First-principles data

Crystal	Symmetry	System	Functional	Electron effective mass [electron masses]
Ga₃AlO₆	No. 146	+2% biaxial strain in the (0001) plane	LDA	0.26